## Al5Zr3 (space group Cmcm)
r²SCAN results
unscreened plasma energy of free electrons: 2.97 eV
least unscreened plasma energy over polarisations: 2.66 eV
lowest plasmon: 16.11 eV
sunlight absorbed by an opaque piece: 46 %
daylight through a 10 nm film: 24 %
width of hyperbolic range: 0.00 eV

## KO15P5Pb2 (space group Pc)
r²SCAN results
electrons per atom (filled shells, P 3p): 1.1
band centre from the valence band top (filled shells, P 3p): -5.92 eV
electrons per atom (filled shells, O 2p): 5.0
band centre from the valence band top (filled shells, O 2p): -3.14 eV